Calculated properties

We ran PBE on Sc₂YAlO₆ (scandium yttrium aluminum oxide) (space group R3) (lattice parameters set to Sc₂InAlO₆ values) and found that its mean distance to the nearest neighbour is 1.995 Å and its mean distance from the Y site to its 6 nearest neighbours is 2.270 Å.

When FeAs (iron arsenide) (space group P6₃/mmc) (lattice parameters set to FeSb values) is calculated with PBEsol, the mean distance to the nearest neighbour is 2.534 Å and the mean distance from the As site to its 6 nearest neighbours is 2.594 Å.

We ran PBE on Mg2Zn3O5 (space group R3m) (-3% uniaxial strain along [0001], other dimensions held) and found that its mean distance to the nearest neighbour is 1.971 Å, its shortest distance from Mg to its first shell of neighbours is 1.966 Å and its longest distance from Mg to its first shell of neighbours is 1.969 Å.

We ran PBE on ordered ZnIn₀.₅Al₁.₅O₄ (space group Cm) (uniaxial strain ∥ [100]: +2%, transverse dimensions constant) and found that its mean distance to the nearest neighbour is 1.944 Å, its shortest distance from O to its first shell of neighbours is 1.828 Å and its longest distance from O to its first shell of neighbours is 2.236 Å.

When SiO2 (space group P6222) (+3% shear strain between [11-20] and [1-100]) is calculated with PBE, the mean distance to the nearest neighbour is 1.623 Å, the shortest distance from Si to its first shell of neighbours is 1.620 Å and the longest distance from Si to its first shell of neighbours is 1.627 Å.

We ran r2SCAN+D3(BJ) on W2Se3S (space group Cm) (+2.4% biaxial strain in the (001) plane, other dimensions held) and found that its mean distance to the nearest neighbour is 2.483 Å, its shortest distance from W to its first shell of neighbours is 2.420 Å and its longest distance from W to its first shell of neighbours is 2.552 Å.

We ran PBEsol on ordered Sc₀.₇₅Ga₀.₂₅N (space group R3̄m) ((0001) plane strained biaxially by -3.6%, remaining dimensions unchanged) and found that its mean distance to the nearest neighbour is 2.144 Å, its shortest distance from Sc to its first shell of neighbours is 2.161 Å and its longest distance from Sc to its first shell of neighbours is 2.177 Å.

We ran PBEsol on intermetallic RhAl (space group Pm3̄m) (lattice parameters set to CoAl values) and found that its mean distance to the nearest neighbour is 2.445 Å and its mean distance from the Rh site to its 8 nearest neighbours is 2.445 Å.